Within r2SCAN meta-GGA, Nd2Rh2In (P4/mbm) is found to have an optical absorption per unit volume of a small spherical particle in water between 400 and 700 nm of 15 μm²/μm³ and an optical absorption per unit volume of a small spherical particle in water between 700 and 1350 nm of 4.2 μm²/μm³.

BiZnF6 (R-3) was studied in r2SCAN meta-GGA, where its optical absorption per unit volume of a small spherical particle in water between 400 and 700 nm equals 12 μm²/μm³ and its optical absorption per unit volume of a small spherical particle in water between 700 and 1350 nm equals 4.4 μm²/μm³.

SrPd3Be2 (P6/mmm) was studied in r2SCAN meta-GGA, where its optical absorption per unit volume of a small spherical particle in water between 400 and 700 nm equals 21 μm²/μm³ and its optical absorption per unit volume of a small spherical particle in water between 700 and 1350 nm equals 4.0 μm²/μm³.

Sc2Au4Zn5 (Fmmm) was studied in r2SCAN meta-GGA, where its optical absorption per unit volume of a small spherical particle in water between 400 and 700 nm equals 16 μm²/μm³ and its optical absorption per unit volume of a small spherical particle in water between 700 and 1350 nm equals 5.0 μm²/μm³.

Within r2SCAN meta-GGA, HfZrB4 (P6/mmm) is found to have an optical absorption per unit volume of a small spherical particle in water between 400 and 700 nm of 14 μm²/μm³ and an optical absorption per unit volume of a small spherical particle in water between 700 and 1350 nm of 4.8 μm²/μm³.

SrRuIrB2 (I-4m2) was studied in r2SCAN meta-GGA, where its optical absorption per unit volume of a small spherical particle in water between 400 and 700 nm equals 13 μm²/μm³ and its optical absorption per unit volume of a small spherical particle in water between 700 and 1350 nm equals 7.3 μm²/μm³.

Ta2FeCo3 (R-3m) was studied in r2SCAN meta-GGA, where its optical absorption per unit volume of a small spherical particle in water between 400 and 700 nm equals 11 μm²/μm³ and its optical absorption per unit volume of a small spherical particle in water between 700 and 1350 nm equals 3.9 μm²/μm³.

Within r2SCAN+rVV10, Sr3Sc2ZrAs6 (C2/m) is found to have an optical absorption per unit volume of a small spherical particle in water between 400 and 700 nm of 20 μm²/μm³ and an optical absorption per unit volume of a small spherical particle in water between 700 and 1350 nm of 9.8 μm²/μm³.

Mg3RhCu2In3 (P-62m) was studied in r2SCAN meta-GGA, where its optical absorption per unit volume of a small spherical particle in water between 400 and 700 nm equals 13 μm²/μm³ and its optical absorption per unit volume of a small spherical particle in water between 700 and 1350 nm equals 2.9 μm²/μm³.

Within r2SCAN+rVV10, PtIrTe6 (R-3) is found to have an optical absorption per unit volume of a small spherical particle in water between 400 and 700 nm of 11 μm²/μm³ and an optical absorption per unit volume of a small spherical particle in water between 700 and 1350 nm of 3.6 μm²/μm³.

Within r2SCAN meta-GGA, Ag3TiS4 (I-42m) is found to have an optical absorption per unit volume of a small spherical particle in water between 400 and 700 nm of 6.5 μm²/μm³ and an optical absorption per unit volume of a small spherical particle in water between 700 and 1350 nm of 8.5 μm²/μm³.

ZrZn11 (I41/amd) was studied in r2SCAN meta-GGA, where its optical absorption per unit volume of a small spherical particle in water between 400 and 700 nm equals 7.2 μm²/μm³ and its optical absorption per unit volume of a small spherical particle in water between 700 and 1350 nm equals 3.6 μm²/μm³.

La2Ag2Au3 (Cmcm) was studied in r2SCAN meta-GGA, where its optical absorption per unit volume of a small spherical particle in water between 400 and 700 nm equals 26 μm²/μm³ and its optical absorption per unit volume of a small spherical particle in water between 700 and 1350 nm equals 5.4 μm²/μm³.

MgPt2 (Pnma) was studied in r2SCAN meta-GGA, where its optical absorption per unit volume of a small spherical particle in water between 400 and 700 nm equals 15 μm²/μm³ and its optical absorption per unit volume of a small spherical particle in water between 700 and 1350 nm equals 3.5 μm²/μm³.

SrNiPdAs2 (P4/nmm) was studied in r2SCAN meta-GGA, where its optical absorption per unit volume of a small spherical particle in water between 400 and 700 nm equals 29 μm²/μm³ and its optical absorption per unit volume of a small spherical particle in water between 700 and 1350 nm equals 7.5 μm²/μm³.

gold (I4/mmm) was studied in r2SCAN meta-GGA, where its optical absorption per unit volume of a small spherical particle in water between 400 and 700 nm equals 32 μm²/μm³ and its optical absorption per unit volume of a small spherical particle in water between 700 and 1350 nm equals 0.67 μm²/μm³.

CaAu2Al5 (Immm) was studied in r2SCAN meta-GGA, where its optical absorption per unit volume of a small spherical particle in water between 400 and 700 nm equals 9.6 μm²/μm³ and its optical absorption per unit volume of a small spherical particle in water between 700 and 1350 nm equals 4.7 μm²/μm³.

HgCdPo2 (R3m) was studied in r2SCAN+rVV10, where its optical absorption per unit volume of a small spherical particle in water between 400 and 700 nm equals 15 μm²/μm³ and its optical absorption per unit volume of a small spherical particle in water between 700 and 1350 nm equals 3.3 μm²/μm³.

Mg2CoGa8 (P4/mmm) was studied in r2SCAN meta-GGA, where its optical absorption per unit volume of a small spherical particle in water between 400 and 700 nm equals 7.4 μm²/μm³ and its optical absorption per unit volume of a small spherical particle in water between 700 and 1350 nm equals 2.2 μm²/μm³.

Within r2SCAN meta-GGA, InTaS2 (P6_3/mmc) is found to have an optical absorption per unit volume of a small spherical particle in water between 400 and 700 nm of 18 μm²/μm³ and an optical absorption per unit volume of a small spherical particle in water between 700 and 1350 nm of 9.5 μm²/μm³.

Y3Ni8Al (R3m) was studied in r2SCAN meta-GGA, where its optical absorption per unit volume of a small spherical particle in water between 400 and 700 nm equals 16 μm²/μm³ and its optical absorption per unit volume of a small spherical particle in water between 700 and 1350 nm equals 4.5 μm²/μm³.

BaSr2Zn4 (Immm) was studied in r2SCAN meta-GGA, where its optical absorption per unit volume of a small spherical particle in water between 400 and 700 nm equals 43 μm²/μm³ and its optical absorption per unit volume of a small spherical particle in water between 700 and 1350 nm equals 5.4 μm²/μm³.

Within r2SCAN meta-GGA, ZrMnGe2 (P4/nmm) is found to have an optical absorption per unit volume of a small spherical particle in water between 400 and 700 nm of 12 μm²/μm³ and an optical absorption per unit volume of a small spherical particle in water between 700 and 1350 nm of 4.3 μm²/μm³.

Ca3Rh2Au (P4/mmm) was studied in r2SCAN meta-GGA, where its optical absorption per unit volume of a small spherical particle in water between 400 and 700 nm equals 31 μm²/μm³ and its optical absorption per unit volume of a small spherical particle in water between 700 and 1350 nm equals 5.4 μm²/μm³.